Computed values

- cyclo[CCHCHCHCH]_ads → cyclo[CCCHCHCH]_ads + H_ads at the iridium (100) surface: rev-vdW-DF2 breaking C-H bond distance at the TS 1.51 Å, imaginary frequency of the transition state (magnitude, rigid slab) 792 cm⁻¹, net Bader charge of the adsorbate at the transition state -0.34 e, zero-point vibrational energy correction to the forward reaction barrier -0.13 eV